DFT results

| Formula | System | Method | Result |
|---|---|---|---|
| third intermediate in the aqueous cleavage of the Si-Ge bond of SiH2(GeH3)-GeH3 (a cluster model of SiGe) by F⁻ | 2 further explicit waters, etchant at 1 mol/L, associative path; at this point: with the bond broken and a new group on the center | ωB97M-V/SMD//B3LYP-D4 | intrinsic atomic orbital charge on the central Si 0.93 e; intrinsic atomic orbital charge on the leaving Ge -0.41 e |
| third transition state in the aqueous cleavage of the Si-H bond of SiH(SiH3)F-H (a cluster model of silicon) by OH⁻ | 3 further explicit waters, etchant at 1 mol/L, associative path; at this point: H transfer | ωB97M-V/SMD//B3LYP-D4 | intrinsic atomic orbital charge on the central Si 1.27 e; intrinsic atomic orbital charge on the leaving H -0.46 e |
| the second intermediate in the aqueous cleavage of the Si-Ge bond of SiH(OH)2-GeH3 (a cluster model of SiGe) by water (helped by H3PO4) | 3 further explicit waters, etchant at 1 mol/L, associative path; at this point: with the bond broken and a new group on the center | ωB97M-V/SMD//B3LYP-D4 | intrinsic atomic orbital charge on the central Si 1.70 e; intrinsic atomic orbital charge on the leaving Ge -0.33 e |
| the second intermediate in the aqueous cleavage of the Si-Si bond of Si(OH)F-Si on an edge of a ten-atom cage cut from silicon and capped with H, as on a (100) face (a cluster model of silicon) by water (helped by H3PO4) | 3 further explicit waters, etchant at 1 mol/L, associative path; at this point: with the bond broken and a new group on the center | ωB97M-V/SMD//B3LYP-D4 | intrinsic atomic orbital charge on the central Si 1.60 e; intrinsic atomic orbital charge on the leaving Si -0.41 e |
| intermediate in the aqueous cleavage of the Si-Si bond of SiH(OH)-Si on an edge of a ten-atom cage cut from silicon and capped with H, as on a (100) face (a cluster model of silicon) by water (helped by NH3) | 3 further explicit waters, etchant at 1 mol/L, direct path with no adduct; at this point: with the bond broken and a new group on the center | ωB97M-V/SMD//B3LYP-D4 | intrinsic atomic orbital charge on the central Si 1.22 e; intrinsic atomic orbital charge on the leaving Si -0.41 e |
| the second intermediate in the aqueous cleavage of the Si-Ge bond of Si(OH)3-Ge(GeH3)3 (a cluster model of SiGe) by F⁻ | 3 further explicit waters, etchant at 1 mol/L, associative path; at this point: with the bond broken and a new group on the center | ωB97M-V/SMD//B3LYP-D4 | intrinsic atomic orbital charge on the central Si 1.99 e; intrinsic atomic orbital charge on the leaving Ge -0.43 e; Si-F Wiberg bond order (new bond) 0.62 |
| second intermediate in the aqueous cleavage of the Si-Ge bond of SiH2(OH)-GeH3 (a cluster model of SiGe) by HF2⁻ with NH4⁺ | 3 further explicit waters, etchant at 1 mol/L, its parts already together, associative path; at this point: with the bond broken and a new group on the center | ωB97M-V/SMD//B3LYP-D4 | intrinsic atomic orbital charge on the central Si 1.44 e; intrinsic atomic orbital charge on the leaving Ge -0.34 e; Si-F Wiberg bond order (new bond) 0.59 |